Calculated properties

Q: What does r2SCAN give for rhombohedral FeMnO₃ (R3c) (at 3 GPa)?
A: The magnetic moment is 1.58 μ_B/atom.

Q: What does SCAN give for tetragonal In₂Mn₃Re₃C₂ (P4̄m2) (-3% biaxial strain in the (001) plane) (remark: not the ground state)?
A: The magnetic moment is 0.86 μ_B/atom.

Q: What does vdW-DF-C09 give for monoclinic PtTiTe₄ (P2/m)?
A: The magnetic moment is 0.00 μ_B/atom.

Task: estimate the revTPSS result for tetragonal NiCo₂Fe (P4mm).
Answer: magnetic moment 1.67 μ_B/atom